DFT results

r²SCAN+SOC predicts that MgCu$_{4}$Al (#216) has a formation energy per atom of -0.1 eV per atom.
OFR2 predicts that Zr$_{8}$CN (#225) has a formation energy per atom of -0.6 eV per atom.
rVV10 gives SnPbSeTe (Pmn21) a formation energy per atom of -0.4 eV per atom.
PBEsol gives Au$_{3}$NbSeS$_{2}$Te (#8) a formation energy per atom of -0.3 eV per atom.
PET-OMAD-S (machine-learned potential) gives GaSb$_{2}$BAs$_{4}$ (#156) a formation energy per atom of 0.2 eV per atom.
mBEEF gives BaMoRuAs$_{2}$ (#119) a formation energy per atom of -0.6 eV per atom.
r2SCAN gives Rb$_{2}$MnSnS$_{4}$ (#121) a formation energy per atom of -1.1 eV per atom.
LDA gives Ta2MnFeRu4 (I4/mmm) (remark: doubtful: it includes the strain energy of another functional's geometry) a formation energy per atom of -0.1 eV per atom.
LDA predicts that Y$_{2}$SbTe (#166) has a formation energy per atom of -1.4 eV per atom.
LDA gives Pb$_{2}$Zn$_{2}$BiSbF$_{2}$ (#99) (remark: doubtful: it includes the strain energy of another functional's geometry) a formation energy per atom of -0.8 eV per atom.
HSE06 gives Ba$_{5}$PbSr$_{2}$Ta$_{4}$O$_{18}$ (#174) a formation energy per atom of -2.9 eV per atom.
PBEsol predicts that CrPt$_{5}$ (#123) has a formation energy per atom of -0.1 eV per atom.
LDA gives CdGe$_{2}$I$_{6}$ (#12) a formation energy per atom of -0.8 eV per atom.
HSE06 predicts that Li$_{2}$CuNi$_{5}$ (#139) (remark: doubtful) has a formation energy per atom of -0.1 eV per atom.
PET-MAD-S 1.6 (machine-learned potential) gives B$_{3}$N$_{2}$P (#119) a formation energy per atom of -0.6 eV per atom.
r2SCAN predicts that Al$_{3}$GaN$_{2}$PAs (#8) has a formation energy per atom of -0.7 eV per atom.